Ti-Mo-Cu compound TiMoCu (space group P4/nmm), -0.75% biaxial strain parallel to (100) | r2SCAN | c 8.762 Å | mass density 8.004 g cm⁻³ | average nearest-neighbor distance 2.617 Å | shortest Ti–X distance (X in the first shell) 2.622 Å | maximum first-shell Ti–neighbour separation r_max 2.731 Å | (100) out-of-plane strain 0.598 %
strontium magnesium oxide Sr₂Mg₃O₅ (space group Immm) | HSE06 | atomic volume 12.9 Å³/atom
ordered Zn₀.₂₅Cd₀.₇₅At₂ (space group P3̄m1) | HSE06+D3 | highest Γ-point phonon frequency of the simulation cell 127.5 cm-1 | mixing energy relative to CdAt₂ and ZnAt₂ in the P3̄m1 structure 4.804 meV per atom
Ni₆BSn₂ (space group Fm3̄m) | r2SCAN | mean density of states in a window of roughly ±0.2 eV centred on EF 0.623 states/eV per atom
ordered HgS₀.₈Te₀.₂ (space group R3m) | MACE-MPA-0+D3(BJ) (machine-learned potential) | VRH shear modulus G 10.56 GPa | Young's modulus (Voigt–Reuss–Hill average) 29.54 GPa | C11 63.59 GPa | C12 42.88 GPa | C13 36.83 GPa | C33 79.02 GPa
ordered Mg₀.₅Hg₀.₅Se (space group P4̄m2), +3.6% biaxial strain parallel to (001) | r2SCAN | atomic volume 28.2 Å³/atom
cesium silver tantalum selenide Cs₂AgTaSe₄ (space group Fddd), uniaxial strain ε = -1% along [010] | r2SCAN | E_strained − E_unstrained 0.178 meV per atom | axial stress under uniaxial loading (tensile positive) -0.157 GPa
Al₄GaP₃Se₃ (space group Pmm2) | SCAN+rVV10 | atomic volume 22.2 Å³/atom
gold nickel oxide AuNiO₂ (space group R3̄m) | BEEF-vdW | computed energy band gap 0.00 eV
Pb3Mg2S5 (space group R-3m) | PET-OMAD-S (machine-learned potential) | C44 46.19 GPa | ν_VRH 0.264 | isotropic aggregate VP 4.170 km/s | transverse sound velocity vt of the polycrystalline aggregate 2.361 km/s | Debye temperature derived from elastic moduli 277.8 K
Hf-Cu-In compound HfCuIn (space group P6₃mc) | r2SCAN | atomic volume 18.6 Å³/atom
beryllium mercury telluride BeHg₃Te₄ (space group P3m1) | PBEsol | atomic volume 31.3 Å³/atom
Zr-Zn-In compound Zr₂ZnIn (space group Cmmm) | PET-OMAD-S (machine-learned potential) | atomic volume 19.6 Å³/atom
ZnAlSbS (space group R3m) | PET-OMAD-S (machine-learned potential) | VRH shear modulus G 27.22 GPa | Young's modulus (Voigt–Reuss–Hill average) 70.11 GPa | C11 91.92 GPa | C12 35.41 GPa | C13 32.51 GPa | C33 112.0 GPa
YSeO₃F (space group P2₁/m), under uniaxial strain of +1.5% in the [100] direction, other dimensions fixed | PBEsol | lowest Γ-point phonon frequency excluding acoustic modes (imaginary reported as negative) 49.19 cm-1 | ε∞ (isotropic average) 3.013 | static refractive index n(0) averaged over directions 1.736
Ca4Cd4Si3Ge (space group I4mm) | r2SCAN | highest Γ-point phonon frequency of the simulation cell 257.0 cm-1 | mixing energy relative to CaCdGe and CaCdSi in the P4/nmm structure 0.076 meV per atom